Simulation summary

| Formula | Space group | Method | Result |
|---|---|---|---|
| monoclinic Ru2Mo5 | C2/m | optB88-vdW | computed VBM–CBM gap 0.0 eV |
| tetragonal GaAl2CuMo2 | I4/mmm | PET-OMat-S (machine-learned potential) | cell volume per atom 15 Å^3/atom |
| orthorhombic Pb2BaTe2Se | Immm | DFT-r2SCAN | electron band mass 0.21 m₀ |
| UNi4Zn | F-43m | LDA+SOC | D(E) averaged from about 0.2 eV below to about 0.2 eV above EF 1.206 states/eV per atom |